DFT results

r2SCAN+rVV10 gives the band of the O-H stretch of hydrogen-bonded OH bonded to Hf and Si (one mode per cell) at the reacting site before the step O-HfCl3* + H2 → O-HfHCl2* + HCl (earlier: HfCl4 binds at O-H and loses Cl as HCl) on hydroxylated (101) face of α-cristobalite SiO2 with 4.9 OH nm⁻² present as single silanols (lateral cell size 1.6 nm²) (remark: such values missed their lab check in r2SCAN+rVV10) a harmonic wavenumber of 3537 cm-1 and a harmonic wavenumber with D in place of H of 2576 cm-1.